Computed values

ordered RbBa0.5Sr0.5Cl3 (P21/c, monoclinic) | r²SCAN+rVV10 | cell volume per atom 34 A^3/atom
AgInGeO4 (I-4, tetragonal) | r²SCAN | 4s orbital population per Ge atom (occupied states) 0.5 | occupied Ge 4s band center relative to the valence band maximum -7.59 eV | 4p orbital population per Ge atom (occupied states) 1.0 | occupied Ge 4p band center relative to the valence band maximum -4.60 eV | 2p orbital population per O atom (occupied states) 5.0 | occupied O 2p band center relative to the valence band maximum -3.15 eV
Sc3Mg2Pd4 (P-3m1, trigonal) | r²SCAN | (ρλ)_max (worst transport axis) 16.0 ×10⁻¹⁶ Ω m²
Rb3CoO2 (Pnma, orthorhombic) | r²SCAN | Néel transition temperature 4.5 K | mean-field critical temperature 8.6 K | ΘCW -11 K | bandwidth of the spin-wave dispersion 2.3 meV | spin-wave velocity along the fastest direction 1.1 km/s | lowest magnon velocity 0.54 km/s